DFT results

According to r2SCAN+rVV10, ML PdSe2 contacted by Tl(0001) has a unrelaxed work of separation of 0.572 J/m², a spacing of 2.72 Å, a work function of the contact of 3.62 eV and a change of vacuum level on adding the sheet of 0.820 eV.